DFT results

At the PBE0-D3(BJ) level, the gas-phase reaction Al(CH3CH(CH2)CH3)2Br → Al(CH3CH(CH2)CH3)Br + CH3CH(CH2)CH3 (remark: not checked against measurements) shows an enthalpy of reaction at 298 K of 310.4 kJ/mol and an entropy of reaction at 298 K and 1 bar of 203 J/(mol K). According to r2SCAN on r2SCAN+rVV10 geometries, the adsorbed product of the step O-H* + HfCl4 → O-HfCl3* + HCl on dimerized (100) face of Si$_{0.5}$Ge$_{0.5}$, each dimer carrying OH on its silicon atom and H on its germanium atom, with the OH groups zigzagging from side to side along the row (at a coverage of 0.82/nm²) (remark: one random arrangement of the alloy; the product may have lower forms) has an adsorbate-induced vacuum level shift relative to the adsorbate-free surface of 0.41 eV. According to r2SCAN+rVV10, the etch step *IrCl2 + *Cl → IrCl3(g) (the Ir is an adatom, and takes Cl from the terrace) on (111) surface of iridium carrying 1.0 Cl per nm² on the terrace (1.02 nm² surface cell) (remark: not checked against measurements; the initial surface has a lower form) has a reaction energy with the product kept adsorbed in its lowest-energy geometry found of 0.04 eV. At the r²SCAN level, a Ga atom (bonded to 4 O; 3.90 Å from the defect) at an O vacancy (charge +2; the missing O was bonded to 1 In and 2 Zn; nearest metals In at 2.2 Å, Zn at 2.4 Å, Zn at 2.5 Å, Ga at 2.7 Å and Ga at 2.8 Å) in amorphous InGaZnO$_4$ (remark: such values missed their lab check; a learned potential made the glass; the sign means little, as η is near 1) shows a nuclear quadrupole coupling constant C_Q of ⁷¹Ga of 10.3 MHz and an asymmetry parameter of the nuclear quadrupole interaction of 0.91. At the optB88-vdW//r2SCAN+rVV10 level, the reaction ZnEt2 → ZnEt* + Et* (ZnEt2 = diethylzinc) on clean (100) surface of TiN (1.16 nm² supercell) (remark: not checked against measurements) shows a reaction energy from the separated reactants to the adsorbed products of -0.40 eV. According to r²SCAN, monoclinic (P21/c) HfO$_2$ with Gd on 6.25% and Sc on 6.25% of cation sites and compensating vacancies on 3.12% of O sites (zero pressure, one Hf$_{28}$Gd$_2$Sc$_2$O$_{62}$ SQS) (remark: not checked against measurements) has an energy above the polar orthorhombic phase (Pca2_1) of -47.2 meV per formula unit. At the RPBE//rev-vdW-DF2 level, POF$_3$(ads) → PF$_2$O(ads) + F(ads) on the Mo(110) surface (remark: not checked against measurements) shows a reaction energy relative to isolated adsorbed species, without coadsorbate interactions of -1.52 eV. According to transition-state theory on r2SCAN+rVV10, dichlorobis(cyclopentadienyl)hafnium adsorbed on a full inhibitor layer of bis(dimethylamino)dimethylsilane (bound by SiMe2(NMe2)2 + H* → SiC4H12N* + C2H7N; 2.1 per nm²), less one molecule per cell, on amorphous SiO$_2$ surface bearing 4.1 OH groups per nm² (1.45 nm² supercell) (remark: not checked against measurements; one patch of a glass that a learned potential made; the reference layer relaxed to a lower form; the slab has a lower form; with estimated vibrations) has an Arrhenius activation energy of molecular desorption at 250 °C of 0.75 eV, a log10 of the desorption prefactor of the molecularly adsorbed species in s⁻¹ at 250 °C of 17.6, a log10 of the molecular desorption rate constant in s⁻¹ at 150 °C of 8.6, a log10 of the molecular desorption rate constant in s⁻¹ at 250 °C of 10.4 and a log10 of the molecular desorption rate constant in s⁻¹ at 350 °C of 11.5.